We ran ωB97M-V/C-PCM//B3LYP-D4 on the aqueous cleavage of the Si-O bond of SiF3-OSi(OH)3 (a cluster model of SiO2) by F⁻ (2 further explicit waters, etchant at 1 mol/L, associative path) (remark: this method missed its lab check) and found that its free energy of the pre-reaction complex with respect to the isolated reactants at 25 °C is -5.7 kJ mol⁻¹, its free energy of intermediate 1 (adduct) at 25 °C with respect to the separated reactants is -54.5 kJ mol⁻¹, its Gibbs energy of the Si–O bond-forming transition state (TS2) at 25 °C measured from the reactants at infinite separation is -35.1 kJ mol⁻¹, its ΔG(IM2) relative to isolated reactants (adduct, T = 25 °C) is -46.0 kJ mol⁻¹, its G(TS3, 2 H transfers) − ΣG(isolated reactants) at 25 °C is -5.8 kJ mol⁻¹ and its Gibbs free energy of the third intermediate (adduct) relative to the separated reactants at 25 °C is -25.6 kJ mol⁻¹.

We ran HSE on a Hg-on-Sn substitution in rutile stannic oxide (charge -1, spin 1/2, about C2h symmetry, nucleus: Sn with 6 O at 2.05 to 2.07 Å, 6.73 Å from the atom with the most spin, mean of 2 alike) (remark: the isotropic part lacks core polarization) and found that its tin-119 hyperfine tensor eigenvalue with the smallest absolute value is -10.6 MHz, its intermediate-magnitude principal value of the ¹¹⁹Sn hyperfine tensor is -10.9 MHz and its principal ¹¹⁹Sn hyperfine coupling constant of largest magnitude is -18.3 MHz.

We ran PBE0-D3(BJ) on r2SCAN+rVV10 geometries on the reaction Ga-O + HCl → Ga-Cl + H-O of one molecule with one Ga-O bond in amorphous Ga2O3 network (mean of representative bonds, n = 3) (remark: the same calculation in r2SCAN+rVV10 missed its lab check on reaction energies; a learned potential made the glass; the search is unsure in glasses with a metal; at some sites the attacked bond doesn't fully break; at some sites it includes a lasting rearrangement of the glass) and found that its ΔE_rxn (vs. free molecule + empty glass, negative = favourable) is 0.63 eV.

We ran harmonic transition-state theory on optB88-vdW//rev-vdW-DF2 on the bond-breaking step MoF6* → MoF5* + fluorine adatom on molybdenum (110) with a preadsorbed CO density of 10.7 nm⁻² (simulation cell of 1.12 nm² in the surface plane) (remark: the same calculation in rev-vdW-DF2 missed its lab check on clean surfaces' barriers; may be too fast, as any rise to the separated fragments isn't counted) and found that its log₁₀ of the forward rate constant kf (s⁻¹) at 200 °C is 9.0, its log₁₀ of the forward rate constant kf (s⁻¹) at 300 °C is 9.5 and its log₁₀ of the forward rate constant kf (s⁻¹) at 400 °C is 9.9.

We ran r²SCAN on antipolar orthorhombic (Pbca) Hf0.5Zr0.5O2 with Sc on 12.5% of the cation sites and compensating vacancies on 3.12% of the O sites (clamped to the polar phase's (111) plane at +2% biaxial strain, in its own lowest orientation, one quasi-random Hf14Zr14Sc4O62 cell) (remark: not checked against measurements; the polar phase is strongly distorted) and found that its relative energy (polar Pca2_1 film = 0) is -4.3 meV per formula unit.

When the reaction HF(g) → HF(surface, split or whole) on fluorinated rutile GeO2(110) with 5.6 terminal F/nm² and 5.6 bridging F/nm², plus 1.9 adsorbed HF/nm² (lateral cell area of 1.07 nm²) is calculated with HSE06//r2SCAN+rVV10 (remark: not checked against measurements; sensitive to the slab's thickness), the mean reaction energy between zero coverage and this coverage is -0.22 eV and the coverage-averaged reaction energy, 0.9 nm⁻² → this coverage is -0.26 eV.

When the non-polar Pbcn phase of Hf0.75Zr0.25O2 with 3.12% of the cations replaced by Ti (fully relaxed, single Hf23Zr8TiO64 SQS) is calculated with r2SCAN+rVV10, the effective coordination of Ti atoms is 5.6, the mean Ti bond length is 1.971 Å, the effective coordination of Hf atoms is 5.8, the mean Hf bond length is 2.080 Å, the effective coordination of Zr atoms is 5.8 and the mean Zr bond length is 2.094 Å.

We ran one-shot HSE06 on r2SCAN+rVV10 orbitals and geometries on a free-standing (0001) film of 7 cation layers cut from wurtzite (P63mc) ZnO (2×2 cell, with 2 × (OH⁻ added on the positive face and H⁺ added on the negative face), doped with 1 Ca for Zn per 36 Å² cell, dopants in the middle layers) (remark: not checked against measurements) and found that its solution energy (taking up rock-salt CaO and giving off wurtzite ZnO) is 0.742 eV per Ca.

We ran HISS on the P–vacancy complex (P_Si–V_C) in 4H-silicon carbide (P6_3mc, #186) (C(k) and Si(k) sites, spin moment 0 μB in the +1 charge state and 1 μB in the 0 charge state, with the +1 state in a metastable geometry) (remark: such values missed their lab check) and found that its FWHM at 0 K of the luminescence from hole capture by a centre of charge 0 is 0.38 eV.

We ran r²SCAN on a Ga atom (bonded to 4 O; 3.77 Å from the defect) at interstitial H (charge -1; as H on metal; nearest metals Ga at 1.6 Å, Zn at 1.7 Å, Zn at 2.7 Å, Ga at 2.7 Å and Ga at 3.2 Å) in amorphous ternary oxide containing gallium and zinc in a mole ratio of 1 to 1 (remark: such values missed their lab check; a learned potential made the glass; usually not the lowest form at this charge; includes a lasting rearrangement of the glass) and found that its C_Q(⁷¹Ga) is 22.4 MHz and its η (EFG) is 0.48.

When the etch step (*O)SiF3 + HCl(g) → *OH + SiClF3(g) (HCl breaking the last Si-O back bond; once the site has reacted with 3 HF) on bare (0001) surface of α-quartz SiO2, capped by siloxane (Si–O–Si) bridges (periodic slab with a lateral area of 1.44 nm²) is calculated with r2SCAN+rVV10, the Δμ⊥ per cell (initial surface → TS, outward positive) is -0.36 e Å and the change in supercell dipole along the outward surface normal, from the pre-reaction surface to the post-reaction surface free of gaseous products is 0.17 e Å.

We ran r²SCAN on a Si dangling bond (backed by three Si, a centre of the Pb family) near the interface of SiO2/Si0.75Ge0.25(110) strained to Si (0.7 Å into the Si0.75Ge0.25 from interface 2, total charge 0, reaction: Si• + HF → Si-F + H) (remark: one path at one site in one model; the released atom ends up bonded, not free; only H's modes are counted; not checked against measurements) and found that its ZPE(TS) − ZPE(initial state), H isotope is -0.209 eV, its ZPE(TS) − ZPE(initial state), D isotope is -0.148 eV, its ZPE(transition state) − ZPE(final state) for hydrogen is -0.079 eV, its ZPE(transition state) − ZPE(final state) for deuterium is -0.056 eV, its reaction ZPE change, products minus reactants, with ¹H is -0.131 eV and its ΔE_ZPE (reaction, D) is -0.092 eV.

We ran r²SCAN on O vacancy close to the Si(001)/Si4O5N2 interface (0.8 Å into the amorphous Si4O5N2 from interface 1, total charge 0, reaction: among the atoms of Si-Si + HF, a step that breaks F-H and forms Si-F and Si-H) (remark: one path at one site in one model; an end point may not be fully relaxed; may include a change elsewhere in the stack; the path dips below its end; the products have a lower arrangement; not checked against measurements) and found that its EFS relative to neutral site + HF(g) is -2.71 eV.

We ran r2SCAN+rVV10 on S adsorbed on clean Al(100), coverage 0.8 nm⁻² (lateral cell area of 1.27 nm²) and found that its mean QTAIM (Bader) atomic charge in the starting surface, surface Al subsequently bonded to 1 added S is 0.00 e, its mean QTAIM (Bader) atomic charge of surface Al in the modified surface, 1 added S attached is 0.53 e, its mean Al–Al back-bond length before modification, for back bonds that stay intact, surface Al bonded to 1 of the added S is 2.839 Å and its average backbond length to Al after the modification for surface Al bound to 1 of the added S (intact backbonds only) is 2.944 Å.

When CF* → C* + F* on N-precovered Ru(0001) (5.9 N atoms/nm²) (simulation cell of 1.02 nm² in the surface plane) is calculated with rev-vdW-DF2 (remark: this method missed its lab check on clean surfaces' barriers), the barrier height from the adsorbed reactant to the transition state is 1.55 eV, the Ea of the reverse step, with the products adsorbed apart as the reference is 1.08 eV and the ETS(covered) − ETS(clean), both relative to the gas phase is 1.10 eV.

We ran ωB97M-V//ωB97X-D3(BJ) on the gas-phase ligand exchange ZrHF3 + SiH4 → ZrH2F2 + SiH3F (remark: not checked against measurements; the saddle lies below the separated products) and found that its activation enthalpy at 298 K relative to the separated reactants on the singlet surface is 94.5 kJ mol⁻¹.

We ran HSE on a V_N–H pair near the Si3N4/Al0.25Ga0.75N heterointerface on the polar faces (1.2 Å into amorphous Si3N4 from interface 1 (metal-polar Al0.25Ga0.75N(0001)/Si3N4)) (remark: one site in one model; one charge is only metastable; the glass itself may hold the carrier; the passivant doesn't stay bonded at the defect; its depth differs with its charge; this method missed its lab check) and found that its E(+4/+2) − EV, with EV of Al0.25Ga0.75N is 0.61 eV and its E(+3/+2) − EV, with EV of Al0.25Ga0.75N is 0.38 eV.

When Sr on Hf's site next to interstitial H in HfZrO4 (Pc) (polar orthorhombic phase, Hf and Zr in alternate (001) planes, charge 0, spin 1/2, about C1 symmetry) is calculated with PBEsol on HSE06 geometries (remark: this charge is never the stable one), the net unpaired spin on all hydrogen atoms combined is 0.00 electrons, the net unpaired spin on all hafnium atoms combined is -0.01 electrons, the net unpaired spin on all oxygen atoms combined is 0.99 electrons, the net unpaired spin on all strontium atoms combined is 0.02 electrons and the net unpaired spin on all zirconium atoms combined is 0.00 electrons.

When a vacancy of O next to a vacancy of O in ZrSiO4 (I41/amd) (charge -1, spin 1/2, about C2 symmetry, nucleus: O with 1 Si at 1.68 Å and 2 Zr at 2.16 to 2.21 Å, 4.41 Å from the atom with the most spin, mean of 2 alike) is calculated with HSE (remark: this charge is never the stable one), the ¹⁷O HFC principal value Aii (lowest in magnitude) is 2.03 MHz, the ¹⁷O principal hyperfine coupling constant (middle by magnitude) is 2.56 MHz, the largest-magnitude principal value of the ¹⁷O hyperfine tensor is 3.43 MHz and the core spin-polarisation contribution to A_iso(¹⁷O) is -0.18 MHz.

We ran harmonic transition-state theory on r2SCAN+rVV10//rev-vdW-DF2 on the reaction Ni(tmeda)(C2H5)Cl* → Ni(tmeda)(C2H4)Cl* + H* on Al-terminated NiAl(100) (tmeda: tetramethylethylenediamine) (remark: the same calculation in rev-vdW-DF2 missed its lab check on barriers; a bond is so stretched that an adsorbate may be little more than its pieces; the path may rise further; only an estimate, as no saddle converged) and found that its log10(k_rev/s⁻¹) at 300 °C, per site at unit coverages is 1.2.

We ran transition-state theory with Eckart tunneling on PW6B95-D3(BJ)//ωB97X-D3(BJ) on the gas-phase formation of Co(SiHCl2)Cl and HCl from CoCl2 and SiH2Cl2 by silylation (remark: not checked against measurements) and found that its log10 rate constant (cm3 molecule-1 s-1, 100 °C, high-P limit) is -30.8, its log10 rate constant (cm3 molecule-1 s-1, 200 °C, high-P limit) is -27.0, its log10 rate constant (cm3 molecule-1 s-1, 300 °C, high-P limit) is -24.5 and its log10 rate constant (cm3 molecule-1 s-1, 400 °C, high-P limit) is -22.7.

We ran r²SCAN on the Si–H complex (Si_Y–H_i) in cubic yttria (Ia-3, #206) (charge 0, on the Y site with 6 O at 2.28 Å, atom: Si with 1 H at 1.45 Å and 3 O at 1.68 Å, part of the defect) and found that its ground-state q_Bader(Si) is 3.03 e.

When an O atom (bonded to 3 In and 1 Ga at 1.94 to 2.29 Å) in amorphous ternary oxide containing indium and gallium in a mole ratio of 3 to 1 (defect-free quenched configuration #6) is calculated with LAK on r2SCAN geometries (remark: such values missed their lab check; a learned potential made the glass), the ¹⁷O quadrupole coupling C_Q (eQV_zz/h) is -1.50 MHz.

When the Ca–Sn complex (Ca_Ga–Sn_Ga) in gallium(III) nitride (GaN) (charge 0, atom: Ca with 4 N at 2.21 to 2.26 Å, part of the defect) is calculated with r2SCAN ΔSCF (remark: such values missed their lab check, which had only other elements), the ΔEB(Ca 2p) relative to Ca_Ga (q = -1) is 0.41 eV, the initial-state contribution to the Ca 2p core-level shift relative to substitutional Ca on the Ga site in charge state -1 is 0.40 eV and the final-state screening term in ΔEB(Ca 2p) relative to Ca_Ga(q = -1) is 0.01 eV.

We ran DD-r2SCAN on a Mo-on-Al substitution in aluminum nitride (AlN) (spin magnetic moments of 1 and 2 μB in charge states +2 and +1, respectively) and found that its mass-weighted displacement ΔQ between charge states +2 and +1 is 1.05 amu^½ Å and its largest atomic displacement between the +2 and +1 charge states is 0.09 Å.

When the reaction NH2N* → NH2* + N* on Ir(100) is calculated with r2SCAN+rVV10//rev-vdW-DF2 (remark: the same calculation in rev-vdW-DF2 missed its lab check), the barrier height from the adsorbed reactant to the transition state is 0.60 eV.

When a Ga atom (bonded to 4 O; 3.59 Å from the defect) at an O vacancy holding two H (charge 0; as two H on metals; the missing O was bonded to 2 In and 1 Ga; nearest metals Ga at 1.9 Å, Ga at 2.7 Å, In at 2.9 Å, Ga at 3.2 Å and In at 3.3 Å) in amorphous In-Ga oxide (In:Ga = 1:2) is calculated with HSE06 on r2SCAN geometries (remark: such values missed their lab check; a learned potential made the glass; the sign means little, as η is near 1), the C_Q(⁷¹Ga) is -24.6 MHz.

We ran DFT-LDA on Sc- and W-codoped o-Hf0.5Zr0.5O2 (Pca2₁), Sc at 6.25% and W at 3.12% of the cation sublattice (no applied stress, one quasirandom Zr15Hf14Sc2WO64 supercell, lowest-energy route found for polarity inversion of 32 f.u., path unconstrained) (remark: not checked against measurements) and found that its ΔEsw (switching barrier) is 42.7 meV per formula unit.

When an O atom (of a hydroxyl; neighbours In at 2.13 Å (which has 6 O), In at 2.29 Å (5 O), In at 2.36 Å (6 O); H at 0.968 Å; 0.97 Å from the defect) at interstitial H (charge +1; as a hydroxyl; nearest metals In at 2.5 Å, In at 2.6 Å, In at 2.7 Å, In at 2.8 Å and In at 3.2 Å) in amorphous ternary oxide containing indium and zinc in a mole ratio of 5 to 1 is calculated with HSE06 ΔSCF on r2SCAN geometries (remark: a learned potential made the glass; without the cell's charged background, about 0.2 eV higher per unit of positive charge), the oxygen 1s core-level binding energy minus its mean value in the film without defects is 1.53 eV.

When gaseous Mg(OH)(acac) (name: (acetylacetonato)(hydroxo)magnesium) is calculated with G0W0@ωB97X-D3(BJ)//ωB97X-D3(BJ) (remark: not checked against measurements), the vertical ionization energy from occupied level 8 (counted from the HOMO, degenerate levels as one) is 14.3 eV, the vertical ionization energy from occupied level 9 (counted from the HOMO, degenerate levels as one) is 14.6 eV, the vertical ionization energy from occupied level 10 (counted from the HOMO, degenerate levels as one) is 14.9 eV, the vertical ionization energy from occupied level 11 (counted from the HOMO, degenerate levels as one) is 15.2 eV, the vertical ionization energy from occupied level 12 (counted from the HOMO, degenerate levels as one) is 15.3 eV and the vertical ionization energy from occupied level 13 (counted from the HOMO, degenerate levels as one) is 15.6 eV.

We ran r²SCAN on the As vacancy at the As core of the Frank partial of vacancy type in GaAs (F-43m) (Burgers vector 1/3⟨111⟩, line along ⟨110⟩, fault plane (111), lowest core structure found, one defect per 16.0 Å of line) and found that its distance of the lowest-energy site from the dislocation core centre, charge state +1 is 1.4 Å and its excess Voronoi volume of its most stable site in the clean dislocation core, for charge state +1 is 0.8 %.

We ran r2SCAN ΔSCF on r2SCAN+rVV10 geometries on a C atom (in CH3AlCl; bonded to 3 H and Al) of reacted AlMe2Cl (split into CH3AlCl (on Ge and Si) and CH3 (on Si)) on bare Si0.5Ge0.5(100), with buckled dimers (p(2×2)) (coverage 0.82 per nm²) (remark: its lab check passed, but had no case like this; one random arrangement of the alloy; other products may be lower) and found that its C 1s core ionization energy (relative to the vacuum level of the surface with no adsorbate, calibrated using one experimental peak) is 288.88 eV.